Computed values

- V_O defect in the vicinity of the interface between Al2O3 and the Ga-terminated (001) surface of GaAs, 0.1 Å into the amorphous Al2O3 from interface 1, the upper cation-terminated (001) face of GaAs against Al2O3: r2SCAN (remark: one site in one model; a metastable level in HSE06; includes a wider rearrangement of the stack; the same calculation in HSE06 missed its lab check) +1/0 trap level above the GaAs valence band edge 0.85 eV